{"compound": "Bi12NiO20", "space_group": "I23", "system": "(110) surface, ending in half a plane of Bi over 3 O", "method": "r2SCAN meta-GGA", "surface energy [J m-2]": 0.5}
{"compound": "Eu3Cu2Zn2P4", "space_group": "P-3m1", "system": "(10-10) surface, ending in half a plane of Eu over CuZnP2", "method": "r2SCAN meta-GGA", "surface energy [J m-2]": 1.2}
{"compound": "Mg8Pd2Zn", "space_group": "C2/m", "system": "(201) surface, ending in Mg over Mg and Mg", "method": "r2SCAN meta-GGA", "surface energy [J m-2]": 0.8}
{"compound": "lanthanum copper silicide LaCuSi", "space_group": "P63/mmc", "system": "(10-12) slab, CuSi termination above 2 La", "method": "r2SCAN meta-GGA", "surface energy [J m-2]": 1.1}
{"compound": "YCrO4", "space_group": "I41/amd", "system": "(110) surface, ending in 2 O over YCr", "method": "r2SCAN meta-GGA", "surface energy [J m-2]": 0.8}
{"compound": "HoCoGa", "space_group": "Pnma", "system": "(001) surface, ending in Ho over Ga", "method": "r2SCAN meta-GGA", "surface energy [J m-2]": 1.7}
{"compound": "Ca5As4P4", "space_group": "C2/m", "system": "(131) slab, P termination above As", "method": "r2SCAN meta-GGA", "surface energy [J m-2]": 0.6}
{"compound": "gamma2-CoZn13", "system": "(110) slab, Zn termination above 2 Zn", "method": "r2SCAN meta-GGA", "surface energy [J m-2]": 1.1}